According to RPBE on rescaled PBEsol geometries, the solute Ni on the (111) surface of Rh (Fm-3m) (unreconstructed, with the B step (close-packed, with a triangular microfacet), on the vicinal (332) surface with terraces 12.3 Å wide, one Ni per 8.0 Å of step, with Ni as an adatom on the terrace, in an hcp hollow) has an atomic magnetic moment of nickel of 0.8 μB.
According to r²SCAN, the Ni_Cu-O_i pair in Cu (Fm-3m, no. 225) (108-site supercell, 3.15 Å apart, sharing 3 host neighbours, O beside 6 Cu) has an atomic magnetic moment of nickel of 0.00 μB and an atomic magnetic moment of oxygen of 0.00 μB.
At the r²SCAN level, Ni_Ti at the unstable stacking fault along the 1/2[1-10] slip path on (110) in TiN (Fm-3m, no. 225) shows a magnetic moment of Ni at the site nearest the fault plane of 0.89 μB and a μ(Ni) far from the fault of 1.46 μB.
At the r²SCAN level, a Ni-for-Ti substitution in Ti$_{5}$Si$_{3}$ (P6$_{3}$/mcm, no. 193) (the lowest of the inequivalent sites) (remark: a lower electronic state may exist) shows an atomic magnetic moment of nickel of 0.0 μB, a defect relaxation volume of -7.8 Å^3, a shortest Ni-Ti interatomic distance of 2.54 angstrom and a shortest Ni-Si interatomic distance of 2.56 angstrom.